Calculated properties

- amorphous indium hafnium oxide (In:Hf = 5:1 in atomic ratio) with interstitial hydrogen, mean over sites: HSE06 + transition-state theory with r2SCAN prefactors (remark: a learned potential made the glass; not checked against measurements) log10(k/s⁻¹) for the lowest-barrier proton transfer between O atoms at 100 °C, q = +1 4.7, log10(k/s⁻¹) for the lowest-barrier proton transfer between O atoms at 250 °C, q = +1 7.0, log10(k/s⁻¹) for the lowest-barrier proton transfer between O atoms at 400 °C, q = +1 8.3
- CuAu-type InGaAs2, vacancy–Te defect pair (V_In–Te_As), an ordered alloy, in its lowest form at each charge: HSE06 hybrid DFT (remark: the spin is unsure; not checked against measurements) formation energy relative to the unstrained crystal at -1.5% hydrostatic volume strain, defect charge 0 -78 meV, formation energy relative to the unstrained crystal at +1.5% hydrostatic volume strain, defect charge 0 58 meV, formation enthalpy change of the defect in charge state 0 with -2% equibiaxial strain in the (001) plane -316 meV, formation enthalpy change of the defect in charge state 0 with +2% equibiaxial strain in the (001) plane 184 meV, ΔE_form (-1% strain, uniaxial stress ∥ [100] of tetragonal cell, q = 0, most stable orientation) -78 meV, ΔE_form (+1% strain, uniaxial stress ∥ [100] of tetragonal cell, q = 0, most stable orientation) 43 meV
- water-only wet step that hydrolyses the Si-O bond of Si(CH2CH2CF3)(CH3)2-OSiH3 (silylated oxide or low-k film cluster model), 3 further explicit waters, in pure water, an alternative to the lowest path found, direct path with no adduct: ωB97M-V/SMD//B3LYP-D4 (remark: this method missed its lab check) ΔG‡(25 °C, largest rise from reactants or any earlier minimum) 146.6 kJ mol⁻¹
- wurtzite Al0.67Sc0.33N with Zn on 2.08% of the cation sites and Hf on 2.08% of the cation sites, stress-free, one quasi-random Al30Sc16HfZnN48 cell: HSE06 on r2SCAN+rVV10 geometries (remark: this method missed its lab check) calculated band gap (counting any defect levels) 4.37 eV
- V_O–2H complex near the a-SiO2/monolayer MoS2 interface, 1.8 Å into the amorphous SiO2 from interface 1: r2SCAN+rVV10 (remark: one site in one model; includes a wider rearrangement of the stack; the passivant doesn't stay bonded at the defect; not checked against measurements) Eb relative to 2 free H atoms (positive if bound), at fixed charge q = +2 3.36 eV
- clean Si(001)-(2×1) with its surface layer replaced by P, neutral Pb atom on Si's site, 2.36 nm² cell: r2SCAN+rVV10 (remark: this method missed its lab check; includes a rearrangement of the surface) segregation energy from layer 9 to layer 3 (beneath a dimer row), negative if favorable 0.46 eV
- β-Ga2O3, Nb-on-Ga substitution (Nb_Ga), charge +1, spin 1/2, on the Ga site with 6 O at a mean 2.00 Å, about Cs symmetry, nucleus: Nb with 6 O at 1.97 to 2.14 Å, part of the defect and with the most spin: r2SCAN on HSE06 geometries integrated spin magnetization in the atom's Voronoi volume 0.772 electrons
- m-HfO2, N–Ti defect pair (N_i–Ti_Hf), net spin 0 μB at charge +3 and 1 μB at charge +2, in a metastable form at charge +3: HSE06 + one-dimensional multiphonon theory (remark: the host also self-traps holes; the repulsion is overstated; such values missed their lab check badly, and real capture can be far faster) direct nonradiative multiphonon hole capture cross section at T = 300 K, initial charge state +2 7.7e-21 cm², direct nonradiative multiphonon hole capture cross section at T = 150 K, initial charge state +2 2.4e-22 cm², direct nonradiative multiphonon hole capture cross section at T = 450 K, initial charge state +2 3.5e-20 cm², hole capture coefficient Cp at 300 K by direct multiphonon capture, initial charge state +2 5.1e-14 cm³/s, apparent activation energy Eσ for hole capture at charge +2, from the cross-section near 300 K 0.11 eV
- reconstructed β-Si3N4(0001) surface, free of adsorbates, recoil ejection of Si from the surface, kick 50° from the outward normal at a random open azimuth to the Si atom, which has 3 Si-N bonds to the surface and lies 0.66 Å below the highest atom, 1.50 nm² cell at 0 K, one trajectory after a recoil of 22.33 eV, the departing fragment being the kicked atoms with any ligands that hung on them, less any that have broken away: r2SCAN molecular dynamics normal-component kinetic energy of the leaving fragment at 60.52 fs 2.83 eV, normal-component kinetic energy of the leaving fragment at 71.24 fs 1.84 eV, normal-component kinetic energy of the leaving fragment at 99.06 fs 1.55 eV
- 4H-SiC [P6_3mc], vacancy–Cl defect pair (V_Si–Cl_C), on the hexagonal site of C and the quasi-cubic site of Si, net spin 2 μB at charge +1 and 1 μB at charge 0: HISS (remark: the spin is unsure; such values missed their lab check) structural relaxation energy of the q = +1 state from the atomic positions of the q = 0 state 0.42 eV, Huang–Rhys S of the final charge state +1 after a vertical transition at the geometry of charge state 0 6.0, effective phonon energy ħΩ in charge state +1, along the +1/0 configuration coordinate 63 meV, structural relaxation energy of the q = 0 state from the atomic positions of the q = +1 state 0.44 eV, Huang–Rhys S of the final charge state 0 after a vertical transition at the geometry of charge state +1 6.1, effective phonon energy ħΩ in charge state 0, along the +1/0 configuration coordinate 66 meV
- MgO [Fm-3m], Li on Mg's site next to Na on Mg's site, charge -1, spin 1/2, about Cs symmetry, nucleus: Mg with 6 O at 2.03 to 2.12 Å, 2.11 Å from the atom with the most spin: PBEsol on HSE06 geometries (remark: HSE06, which gave the structure, may spread the hole too far) ²⁵Mg NQCC -2.06 MHz, integrated spin magnetization in the atom's Voronoi volume 0.002 electrons
- α-Al2O3, vacancy–Ga defect pair (V_O–Ga_Al), charge -1, spin 1/2, about C1 symmetry, nucleus: O with 4 Al at 1.85 to 2.01 Å, 2.95 Å from the atom with the most spin: HSE06 hybrid DFT ¹⁷O principal hyperfine coupling constant (smallest in magnitude) -33.9 MHz, intermediate-magnitude principal value of the ¹⁷O hyperfine tensor -34.0 MHz, principal component of A(¹⁷O) with the largest absolute value -45.6 MHz, core spin-polarisation contribution to A_iso(¹⁷O) 2.30 MHz
- an intermediate of the gas-phase ligand exchange RhCl3 + Al(N(CH3)2)3 → Rh(N(CH3)2)Cl2 + Al(N(CH3)2)2Cl, singlet, with both the old and the new bonds: ωB97X-D3(BJ) r_Rh–Cl (bond cleaved in the reaction) 2.50 angstrom, rhodium-chlorine bond order from Mayer analysis for the bond that the reaction breaks 0.53, r_Al–N (bond cleaved in the reaction) 1.92 angstrom, aluminum-nitrogen bond order from Mayer analysis for the bond that the reaction breaks 0.62, distance between the Rh and N atoms that become bonded in the reaction 2.01 angstrom, rhodium-nitrogen bond order from Mayer analysis for the bond that the reaction forms 0.81
- amorphous Ga-Zn-O with Ga:Zn = 2:1, Ga atom (bonded to 5 O; 3.58 Å from the defect) at interstitial H (charge -1; as H on metal; nearest metals Ga at 1.5 Å, Ga at 3.3 Å, Zn at 3.3 Å, Ga at 3.3 Å and Ga at 3.4 Å): HSE06 on r2SCAN geometries (remark: such values missed their lab check; a learned potential made the glass; usually not the lowest form at this charge; includes a lasting rearrangement of the glass) gallium-71 quadrupolar coupling C_Q 14.5 MHz
- the transition state of the gas-phase protolysis Sn(CH3)4 + PH3 → Sn(CH3)3(PH2) + CH4, singlet path: ωB97X-D3(BJ) bond-forming H···C distance 1.35 angstrom, Mayer bond order between the bond-forming H and C atoms 0.43
- amorphous oxide with a metal composition of In:Ga:Zn = 3:1:1, Zn atom (bonded to 3 O at 1.89 to 1.96 Å), defect-free, quenched sample 8: r2SCAN with semicore states (remark: such values missed their lab check; a learned potential made the glass) nuclear quadrupole coupling constant C_Q of ⁶⁷Zn 51.2 MHz
- HfZrO4 [Pc], F–Al defect pair (F_O–Al_Hf), polar orthorhombic phase, Hf and Zr in alternate (001) planes, charge -1, spin 1/2, on the O site with 2 Hf and 1 Zr at a mean 2.11 Å, about C1 symmetry, nucleus: Zr with 7 O at 2.04 to 2.30 Å, 3.55 Å from the atom with the most spin: r2SCAN on HSE06 geometries (remark: not checked against measurements) quadrupole interaction constant eQV_zz/h for zirconium-91 20.5 MHz
- INT1 for the aqueous OH⁻ cleavage of Si-Si in SiF3-SiH2SiH3 (cluster model of silicon), 3 further explicit waters, etchant at 1 mol/L, associative path; at this point: adduct: ωB97M-V/SMD//B3LYP-D4 Wiberg bond order between the central Si and the leaving Si 0.89, IAO partial charge of the central Si 1.66 e, IAO atomic charge on the departing Si atom 0.10 e, Si–O Wiberg index for the newly created bond 0.44
- amorphous SiO2 with 4.1 OH per nm², band of the bend of OH bonded to Si (mixed with the motion of the slab's own bonds; Si-O stretch of OH bonded to Si; the 2nd highest in wavenumber of 3 such; one mode per cell) at the reacting site before the step O-H* + SiMe3(NMe2) → O-SiMe2(NMe2)* + CH4, 1.5 nm² cell: DFT (PBEsol) (remark: not checked against measurements; one small patch, and a learned potential made the glass; less sure, as it couples to atoms that were held) infrared intensity I⊥ (per cell, field perpendicular to the surface plane) 55 km/mol
- amorphous oxide with a metal composition of In:Ga:Zn = 3:2:1, In atom (bonded to 6 O at 2.14 to 2.27 Å), defect-free, quenched sample 7: LAK on r2SCAN geometries (remark: such values missed their lab check, which had only other elements; a learned potential made the glass) indium-115 quadrupolar coupling C_Q -59 MHz
- single Zr atom on S-deficient freestanding monolayer 1T-PtS2, with a closest pair of S atoms removed from the top and bottom surfaces, where it lands, in a periodic sheet of 46 atoms: r2SCAN+rVV10 ε_HOMO relative to E_vac on the atom's side -5.68 eV, lowest unoccupied molecular orbital (LUMO) energy with respect to the vacuum on the atom's side of the sheet -4.43 eV
- gaseous MgCp(SiMe3), name: (cyclopentadienyl)(trimethylsilyl)magnesium: binary-encounter-Bethe (BEB) theory on G0W0 levels//ωB97X-D3(BJ) (remark: not checked against measurements) electron-impact ionization rate constant (Maxwellian EEDF, Te = 2 eV) 1.4e-15 m³/s, electron-impact ionization rate constant (Maxwellian EEDF, Te = 3 eV) 9.2e-15 m³/s, electron-impact ionization rate constant (Maxwellian EEDF, Te = 5 eV) 5e-14 m³/s, electron-impact ionization rate constant (Maxwellian EEDF, Te = 10 eV) 2.3e-13 m³/s
- amorphous indium silicon oxide (In:Si = 14:1 in atomic ratio) with interstitial hydrogen: HSE06 hybrid DFT (remark: a learned potential made the glass; not checked against measurements; the RPA puts such levels lower in energy) σ[ε(+1/-1)] over sites (q = -1: hydride only) 0.16 eV
- substitutional N on an O site near the amorphous HfO2/amorphous InGaZn4O7 interface, 4.0 Å into the amorphous InGaZn4O7 from interface 2, at a site bonded to 1 Ga + 2 Zn: HSE06 hybrid DFT (remark: one site in one model; this method missed its lab check) Fermi contact coupling of 14N at the atom carrying the most spin, charge state +2 31.3 MHz